Simulation summary

| Compound | System | Theory | Remark | Initial-state O 1s binding-energy shift (relative to its element's mean in the defect-free film) [eV] | Initial-state O 1s binding-energy shift (relative to the same atom without the defect) [eV] |
|---|---|---|---|---|---|
| amorphous InGaZnO₄ quenched at 270 K/ps | O atom (bonded to 1 In, 1 Ga and 2 Zn; 3.66 Å from the defect) at an O vacancy (charge 0; the missing O was bonded to 1 In and 2 Zn; nearest metals Zn at 1.4 Å, In at 1.7 Å, Zn at 1.8 Å, In at 3.2 Å and Zn at 3.5 Å) | r²SCAN | not checked against measurements; a learned potential made the glass; the structure isn't a minimum in HSE06; with the core hole its sign may differ | 0.12 | -0.08 |